Simulation summary

Task: estimate the HLE17 result for CuAgK₂Te₂ [P-6m2].
Answer: calculated largest E_g near the Fermi energy 1.325 eV and calculated E_LUMO − E_HOMO 1.325 eV